First-principles data

We ran r²SCAN+rVV10 on TlZnScTe$_{3}$ [R3m] and found that its theoretical energy gap is 0.46 eV. When LuGaO3 (phase not stated) is measured, the density is 8.8 g/cm³. We ran r2SCAN on LuGaO$_{3}$ [Pnma] and found that its ρ is 8.21 g cm⁻³, its energy relative to competing phases is 21 meV/atom and its cohesive energy per atom is 6.12 eV per atom. We ran r2SCAN on CeCrF$_{6}$ [I4/m] and found that its theoretical smallest direct gap is 1.05 eV. We ran r2SCAN on LiPd$_{2}$F$_{6}$ [C2/c] and found that its E$_{form}$ is -1.84 eV per atom. When K$_{2}$FeO$_{3}$ [Cmcm] is calculated with r²SCAN+U (remark: the magnetic order is undecided), the largest atomic magnetic moment is 3.13 Bohr magnetons, the μ_0M_s is 0.00 T and the min(E$_{non}$-FM) − E$_{FM}$ is -1 meV per magnetic atom. When LiMgMn2Ni4 [P4/mmm] is calculated with r2SCAN, the largest atomic magnetic moment is 3.63 Bohr magnetons, the μ_0M_s is 1.11 T, the magnitude of the spin polarization at the Fermi level is 20 % and the min(E$_{non}$-FM) − E$_{FM}$ is 88 meV per magnetic atom. Experiment gives BeCO3 (phase not stated) a formation enthalpy of -245 kcal/mol (298.15 K). We ran r²SCAN0 on BeCO$_{3}$ [Aem2] and found that its E$_{form}$ is -2.09 eV per atom. When EuGdCuTe$_{3}$ [Cmcm] is calculated with PBE, the E$_{form}$ is -1.20 eV per atom.